Computed values

Task: estimate the GGA-PBEsol result for YIrGe (Pnma, orthorhombic).
Answer: energy of formation -0.97 eV/atom

Task: estimate the mBEEF result for Ce6CoSn2 (P-62m, hexagonal) (remark: doubtful: it includes the strain energy of another functional's geometry).
Answer: energy of formation -0.36 eV/atom

Task: estimate the r²SCAN result for VRu4Ge3 (I4/mmm, tetragonal).
Answer: energy of formation -0.29 eV/atom

Task: estimate the HSE06+D3(BJ) result for a free-standing 2D crystal of ZrTi2Sn2Se10 (C2/m, monoclinic) (1 monolayer) (remark: doubtful: it includes the strain energy of another functional's geometry).
Answer: energy of formation -0.81 eV/atom

Q: What does HSE give for Cs2NaAs (P63/mmc, hexagonal)?
A: The energy of formation is -0.37 eV/atom.

Q: What does r2SCAN+D3(BJ) give for BaSrSn2O4 (Pmm2, orthorhombic)?
A: The energy of formation is -2.17 eV/atom.

Task: estimate the PET-OMat-S+D3(BJ) (machine-learned potential) result for Cs2HfBr4ClI (I4mm, tetragonal).
Answer: energy of formation -1.97 eV/atom

Task: estimate the SOGGA result for Ba3SrSn2Te6 (P1, triclinic) (remark: doubtful: it includes the strain energy of another functional's geometry).
Answer: energy of formation -1.17 eV/atom

Task: estimate the SevenNet-l3i5 (machine-learned potential) result for HgAl2SnO6 (R-3, rhombohedral).
Answer: energy of formation -1.94 eV/atom

Task: estimate the PET-MAD-S 1.6 (machine-learned potential) result for SnGeSi5C (I-4).
Answer: energy of formation 0.16 eV/atom

Task: estimate the GGA-PBEsol result for WCr (Imma, orthorhombic).
Answer: energy of formation 0.07 eV/atom

Task: estimate the r²SCAN result for CaBiO3 (R-3).
Answer: energy of formation -2.00 eV/atom